Calculated properties

crystal; space group; system; functional; remark; result
monoclinic As₂Se₃; C2/m, #12; tantalum in an interstitial position; DD-RSH-CAM; "a lower state may be missing; the guest may have taken a host atom's site; a charge may not be stable; a further charge may be stable; this method missed its lab check"; highest stable defect charge state 5 e
rhombohedral LaAlO₃; R3̄c, #167; substitutional phosphorus impurity at the lanthanum site; hybrid DFT (HSE06); a further charge may be stable; "highest stable defect charge state 2 e; lowest thermodynamically stable charge state 0.00 e"
monoclinic Al₇BN₈; Cm, #8; substitutional tungsten impurity at the boron site, atomically ordered alloy; hybrid DFT (HSE06); -; highest stable defect charge state 3 e